Calculated properties

| crystal | symmetry | case | theory | result |
|---|---|---|---|---|
| InCu₂Ag₃ | P-6m2, hexagonal | neutral Cu-on-Ag antisite (next to 12 Ag), 24-atom cell, μ_i = μ_i(pure element) | PBE | energy of formation 0.39 eV |
| In₄Sb₃P | P-43m, cubic | - | PBE | isotropic aggregate V_P 3.588 km s⁻¹; v_t (polycrystal) 1.961 km s⁻¹; Debye temperature (elastic) 201.3 K |